First-principles data

TaIrGe (space group F-43m) was studied in SevenNet-l3i5 (machine-learned potential), where its incompressibility equals 179 GPa. Within PBEsol, Na2CdSnSe3S (space group P1) is found to have an incompressibility of 24 GPa. Ca2PbS3 (space group P-3m1) was studied in PET-MAD-S 1.6 (machine-learned potential), where its incompressibility equals 58 GPa. Within PBEsol, CdSnAsBi (space group I2$_1$2$_1$2$_1$) is found to have an incompressibility of 42 GPa. Mg$_2$Cd$_2$HgTe$_5$ (magnesium cadmium mercury telluride) (space group R3m) was studied in PET-OMat-S (machine-learned potential), where its incompressibility equals 35 GPa. Within PBEsol, V$_6$PdSi (vanadium palladium silicide) (space group Pm$\bar{3}$) is found to have an incompressibility of 213 GPa. Within PET-OMAD-S (machine-learned potential), ScZrP2 (space group R-3m) is found to have an incompressibility of 120 GPa. half-Heusler IrHfAs (space group F$\bar{4}$3m) was studied in PBEsol, where its incompressibility equals 174 GPa. Within PET-OMat-S (machine-learned potential), Sn$_3$Ge$_3$Si$_4$ (space group R3m) is found to have an incompressibility of 56 GPa. Within PBEsol, WCrMo$_4$Ta$_2$N$_4$ (space group I4mm) is found to have an incompressibility of 313 GPa. Within PET-MAD-S 1.6 (machine-learned potential), LiLaTe$_2$ (lithium lanthanum telluride) (space group R$\bar{3}$m) is found to have an incompressibility of 32 GPa. ScRh3B2 (space group P6/mmm) was studied in HSE06, where its incompressibility equals 242 GPa.